Computed values

Calculations on Ni7Cr (Fm-3m, No. 225) with r²SCAN yield a bare Drude plasma energy of 4.97 eV, a lowest plasmon energy ħω_pl of 10.62 eV, a localised surface plasmon Q factor (−ε_1/ε_2) for 633 nm light of 0.62, an α_s (opaque sample) of 29 %, a daylight transmittance of a 10 nm film of 23 % and an average interband ε₂ between 800 and 2500 nm of 50.

With r²SCAN, we obtain for Zn6AgCo (P4/mmm, No. 123) a density of states at the Fermi level of 0.20 per eV per atom.

With r²SCAN, we obtain for Ba2Ag2Zn15 (R-3m) a plasma energy ħω_p of 4.23 eV, a root-mean-square Fermi velocity of 5.55 ×10⁵ m/s, a ρ_0λ product of 16.8 ×10⁻¹⁶ Ω m², a minimum plasma energy ħω_p of 3.77 eV, a largest intraband plasma frequency of 5.02 eV and a ρ × λ (best axis) of 12.8 ×10⁻¹⁶ Ω m².

With r²SCAN, we obtain for Ba4Eu4Zn3PtO15 (P63mc) an electron effective mass m_n* (density of states) of 15 m_e, an effective density of states at the conduction band edge at 300 K of 1.4e+21 cm⁻³, an energy distance to the next-lowest conduction band with the same spin orientation of 0.00 eV, an absolute energy difference between the majority- and minority-spin conduction band edges of 2.84 eV, an effective mass of holes of 19 m_e and a hole DOS mass m_dh of 7.2 m_e.

Calculations on TiBi2O5 (C2/c, No. 15) with HSE yield a calculated band gap E_g of 4.07 eV.

With r2SCAN+U+rVV10, we obtain for WP5O15 (P21/m, No. 11) a maximum sphere-projected spin moment of 0.43 Bohr magnetons and a stabilization energy of the best altermagnetic state over the best competing magnetic state of -1.9 meV per magnetic atom.

With r2SCAN+U, we obtain for PaMn2BiO8 (I-4m2, No. 119) a volume per atom of 13.6 Å3/atom.

With HSE, we obtain for pyrochlore V2Er2O7 (remark: 4f moments left out) a highest V on-site moment magnitude within atom-centered spheres of 0.83 Bohr magnetons.

With r2SCAN+U, we obtain for alluaudite-type AgMn3H2As3O12 a conduction-band effective mass of 0.41 m_e.

Calculations on Ca2SnS (R-3m) with HSE yield a calculated band gap E_g of 0.00 eV.

Calculations on CsHgVBr6 (C2) with r2SCAN+U+rVV10 yield a volume per atom of 37.0 Å3/atom.

Calculations on PtRh3La6 (P21/m, No. 11) with r²SCAN yield a 5d-projected electron count per Pt site in the occupied bands of 9.0 and an E_F-referenced center of mass of the occupied Pt 5d partial DOS of -3.38 eV.

With r2SCAN+rVV10, we obtain for Bi3S4Cl (C2/m, No. 12) an effective mass of electrons along the crystallographic b axis of 0.13 m_e, a conduction-band effective mass at 6° from the a axis of 0.18 m_e and an effective electron mass at 6° to the ab-plane normal of 0.28 m_e.

With r²SCAN, we obtain for In2RhCo2Sc5 (P4/mbm, No. 127) a calculated band gap E_g of 0.00 eV.

Calculations on Hf5Ge3P (P63/mcm) with r²SCAN yield a density of states at the Fermi level of 0.34 per eV per atom.

With r²SCAN, we obtain for CrLi4Po3O12 (P2, No. 3) a mean atoms-in-molecules (AIM) charge on Li of 0.91 e, a mean atoms-in-molecules (AIM) charge on Cr of 2.09 e, a mean atoms-in-molecules (AIM) charge on Po of 2.79 e and a mean atoms-in-molecules (AIM) charge on O of -1.17 e.

With r²SCAN, we obtain for SrAlP (Pnma) a ΔE_f of -0.93 eV/atom.

Calculations on DyNa3Cl6 (P21/c, No. 14) with r2SCAN+rVV10 yield a bulk modulus of 25 GPa.

Calculations on RaHCl3 (P21/c) with r2SCAN+rVV10 yield an electric field gradient V_zz at Ra of -19.6 ×10²¹ V/m², an EFG asymmetry parameter η at the Ra site of 0.82, an electric field gradient V_zz at H of 1.11 ×10²¹ V/m², an EFG asymmetry parameter η at the H site of 0.06, an absolute value of the nuclear quadrupole coupling constant of hydrogen of 0.077 MHz and a highest-frequency H NQR line of 0.059 MHz.

With r2SCAN+rVV10, we obtain for Y2PbI2 (R-3m, No. 166) an ab-plane hole mass of 0.52 m_e and a hole eff. mass (c direction) of 7.4 m_e.

With r2SCAN+rVV10, we obtain for Cs3BS3 (P21/c, No. 14) an electric field gradient V_zz at B of 2.29 ×10²¹ V/m², an EFG asymmetry parameter η at the B site of 0.06, an absolute value of the nuclear quadrupole coupling constant of boron of 2.25 MHz and a highest-frequency B NQR line of 1.13 MHz.

Calculations on Mo3C2 (R-3c, No. 167) with r²SCAN yield an imaginary part of the interband dielectric function at 0.5 eV of 70, an imaginary part of the interband dielectric function at 0.75 eV of 51, an imaginary part of the interband dielectric function at 1 eV of 47, an imaginary part of the interband dielectric function at 1.25 eV of 42, an imaginary part of the interband dielectric function at 1.5 eV of 34 and an imaginary part of the interband dielectric function at 2 eV of 27.

Calculations on CaInGa6 (Pmm2) with r²SCAN yield a real part of the relative permittivity at 633 nm of -21 and an imaginary permittivity ε″ at 633 nm of 33.

With HSE, we obtain for CuGe12Si16P3 (P1, No. 1) a calculated band gap E_g of 0.59 eV.